DFT results

a-HfO2 slab with 6.7 surface OH per nm², (cyclopentadienyl)tris(dimethylamido)hafnium adsorbed on a full inhibitor layer of CF3COOH (bound by CF3COOH + OH* → C2O2F3* + H2O; 4.2 per nm²), less one molecule per cell,, 1.19 nm² cell by HSE06-D3(BJ)//r²SCAN+rVV10 (remark: not checked against measurements; one patch of a glass that a learned potential made) → E_ads of the molecule (negative = bound) -0.82 eV
clean Mo(110) surface, H2 adsorbed on a full inhibitor layer of (diethylamino)trimethylsilane (bound by SiMe3(NEt2) → C4H10N* + SiC3H9*; 1.3 per nm²), 1.54 nm² cell by rev-vdW-DF2//r²SCAN+rVV10 (remark: r2SCAN+rVV10 missed its lab check on layers' densities and losses) → E_ads of the molecule (negative = bound) -0.14 eV
bare NiSi(010), in the setting Pnma, whose b is the shortest axis, bis(ethylcyclopentadienyl)ruthenium adsorbed, 1.13 nm² cell by optB88-vdW//r²SCAN+rVV10 (remark: not checked against measurements; crowded by its periodic images; the adsorbed molecule has a nearly broken bond; the slab has a lower form) → E_ads of the molecule (negative = bound) -1.98 eV
clean Ru(0001) surface, triethylaluminium adsorbed on a full inhibitor layer of butanethiol (bound by BuSH → C4H9S* + ½ H2; 5.7 per nm²), less one molecule per cell,, 1.57 nm² cell by r²SCAN+rVV10 (remark: not checked against measurements) → E_ads of the molecule (negative = bound) -0.57 eV
bare TiN(100), RuO4 adsorbed on a full inhibitor layer of methanesulfonic acid (bound by MeSO3H → CH3SO3* + ½ H2; 5.6 per nm²), 1.78 nm² cell by r²SCAN+rVV10 (remark: not checked against measurements; its electronic state is in doubt; the adsorbed precursor is ionized, so this holds only at about one per cell) → E_ads of the molecule (negative = bound) -0.74 eV
wurtzite CoO(0001) with 5.7 bridging OH per nm² (a model of cobalt's native oxide), MoO2Cl2 adsorbed on a full inhibitor layer of aniline (bound by aniline + OH* → C6H6N* + H2O; 3.6 per nm²), 1.40 nm² cell by rev-vdW-DF2//r²SCAN+rVV10 (remark: not checked against measurements; includes a rearrangement of the surface; this method nearly closes the oxide's gap) → E_ads of the molecule (negative = bound) -1.87 eV
Mo native oxide, modeled as a-MoO3 with 4.1 OH/nm², MoO2Cl2 adsorbed on a full inhibitor layer of bis(dimethylamino)dimethylsilane (bound by SiMe2(NMe2)2 + H* → SiC4H12N* + C2H7N; 2.0 per nm²), 1.46 nm² cell by HSE06-D3(BJ)//r²SCAN+rVV10 (remark: not checked against measurements; one patch of a glass that a learned potential made) → E_ads of the molecule (negative = bound) -0.76 eV
OH- and NH-terminated β-Si3N4(0001) (6.0 OH/nm², 6.0 NH/nm²), MoCl5 adsorbed on a full inhibitor layer of bis(dimethylamino)dimethylsilane (bound by SiMe2(NMe2)2 + H* → SiC4H12N* + C2H7N; 2.0 per nm²), 1.50 nm² cell by r²SCAN+rVV10 (remark: not checked against measurements; the slab has a lower form) → E_ads of the molecule (negative = bound) -0.66 eV
cobalt (0001) with 100% of its fcc hollows filled by adsorbed H, Mo(CO)6 adsorbed, 0.84 nm² cell by rev-vdW-DF2//r²SCAN+rVV10 (remark: not checked against measurements) → E_ads of the molecule (negative = bound) -0.35 eV
hydroxylated monoclinic ZrO2(-111), with 4.5 bridging OH per nm², carrying the product of Mo(C6H6)2 → Mo(C6H6)* + C6H6, H2 adsorbed, 1.33 nm² cell by ωB97M-V//r²SCAN+rVV10 (remark: not checked against measurements; the precursor's own reaction is doubtful) → E_ads of the molecule (negative = bound) -0.13 eV
W(110) surface covered by half a monolayer of oxygen on triply coordinated sites in a (2×1) pattern, MoCl5 adsorbed, 1.13 nm² cell by optB88-vdW//r²SCAN+rVV10 (remark: not checked against measurements) → E_ads of the molecule (negative = bound) -1.98 eV
clean Cu(111) surface, tricarbonyl(1,3-cyclohexadiene)ruthenium adsorbed on a full inhibitor layer of 3-hexyne (bound by hexyne → C6H9* + ½ H2; 2.7 per nm²), less one molecule per cell,, 1.48 nm² cell by r²SCAN+rVV10 (remark: not checked against measurements; the inhibitors move aside, over an unknown barrier) → E_ads of the molecule (negative = bound) -0.86 eV
bare Rh(111), HfCl4 adsorbed on a full inhibitor layer of (dimethylamino)trimethylsilane (bound by SiMe3(NMe2) → SiC5H14N* + ½ H2; 2.0 per nm²), 0.99 nm² cell by rev-vdW-DF2//r²SCAN+rVV10 (remark: not checked against measurements; it binds more strongly between the inhibitors; its electronic state is in doubt; r2SCAN+rVV10's magnetism here may be an artefact) → E_ads of the molecule (negative = bound) -0.62 eV
amorphous SiO2 with 4.1 OH per nm², tricarbonyl(trimethylenemethane)ruthenium adsorbed on a full inhibitor layer of (dimethylamino)dimethyl(3,3,3-trifluoropropyl)silane (bound by SiMe2(C2H4CF3)(NMe2) + H* → SiC5H10F3* + C2H7N; 2.1 per nm²), less one molecule per cell,, 1.45 nm² cell by HSE06-D3(BJ)//r²SCAN+rVV10 (remark: not checked against measurements; one patch of a glass that a learned potential made; the slab has a lower form) → E_ads of the molecule (negative = bound) -0.75 eV
bare amorphous Al2O3 substrate, bis(ethylbenzene)molybdenum adsorbed, 1.11 nm² cell by ωB97M-V//r²SCAN+rVV10 (remark: not checked against measurements; crowded by its periodic images; includes a rearrangement of the surface; one patch of a glass that a learned potential made) → E_ads of the molecule (negative = bound) -1.96 eV
bare TiSi2 (C54) (001), MoO2Cl2 adsorbed on a full inhibitor layer of bis(dimethylamino)dimethylsilane (bound by SiMe2(NMe2)2 → SiC4H12N* + C2H6N*; 1.3 per nm²), 1.57 nm² cell by r²SCAN+rVV10 (remark: not checked against measurements; includes a rearrangement of the surface; the slab has a lower form) → E_ads of the molecule (negative = bound) -4.98 eV